Computed values

Q: What does DFT-LDA give for neutral interstitial zirconium in Al1 C3 Zr4 (space group P63/mmc, hexagonal) (48-atom supercell)?
A: The average DOS within approximately ±0.4 eV of the Fermi level is 0.258 states/eV per atom.

Q: What does DFT (PBEsol) give for lead substituting for platinum (next to 2 Cu and 10 Pt) in Cu1 Pt7 (space group Fm-3m, cubic) (with 3.57% lead)?
A: The average DOS within approximately ±0.4 eV of the Fermi level is 1.081 states/eV per atom.